DFT results

Q: What does DFT (PBEsol) give for VZrC2 in #194 (remark: without LO-TO splitting)?
A: The highest-frequency Γ mode without LO–TO splitting is 632 cm^-1.

Q: What does HSEsol give for Pt5Mn in #65?
A: The atomic volume is 14.7 Å3/atom.